1. the aqueous oxidation of the Si-H bond of Si(OH)-H on an edge of a ten-atom cage cut from silicon and capped with H, as on a (100) face (a cluster model of silicon) by HO2⁻, 3 further explicit waters, etchant at 1 mol/L, multistep oxidation: r2SCAN-D4/SMD//B3LYP-D4 (remark: this method missed its lab check; the change with temperature is unreliable) decadic logarithm of the Eyring–Polanyi rate per bond in s⁻¹ at 80 °C with etchant at 1 mol dm⁻³ 7.0